Simulation summary

Crystal  Case  Functional  Remark  Separation between the Ge under attack and the departing Se [Å]  Distance of the molecule's oxygen atom from the attacked germanium atom [Å]  Interatomic distance between the reacting molecule's O and the migrating H [Å]  d(Se_leaving–H_transferred) [Å]
amorphous-phase GeSe2  reaction Ge-Se + H2O → Ge-OH + H-Se of one molecule with one Ge-Se bond, product of attack on a representative 2.39 Å Ge–Se bond, attacked Ge initially coordinated by 4 Se, leaving Se by 2 Ge at 78° to that bond  r2SCAN+rVV10  a learned potential made the glass  3.84  1.78  3.62  1.47